DFT results

Compound	Symmetry	Theory	Average O 1s screening shift [eV]
manganese iron oxide Mn₁₇Fe₁₃O₄₀	P-1	r²SCAN	0.70